Simulation summary

## WMo [Fd-3m, No. 227]
LDA results
remark: doubtful
electronic density of states near the Fermi level (within about 0.2 eV): 0.552 states/eV per atom
mean magnitude of the group velocity on the Fermi surface: 4.744 10⁵ m/s

## Ga<sub>5</sub>As<sub>4</sub>Sb [Imm2, No. 44]
PBEsol results
remark: doubtful: the gap is so narrow that the bands may be crossed or inverted
calculated electronic band gap: 0.04 eV

## B5Bi2As2Sb [R3m], +1% biaxial strain in the (0001) plane
B1WC results
calculated electronic band gap: 1.14 eV

## SnCo3Ge2 [P6/mmm]
MACE-MPA-0 (machine-learned potential) results
volume per atom: 14.6 Å³/atom